1. BaSiTeO₆ in P312, #149: r2SCAN, static, by perturbation theory largest static nonlinear optical coefficient d for parallel polarisations 2.87 pm/V, powder average of the second-order non-linear coefficient d at zero frequency 1.984 pm/V
2. Pd₇InGa₂ in I4/mmm, #139: r2SCAN+rVV10 net magnetic moment μ 0.00 μ_B/atom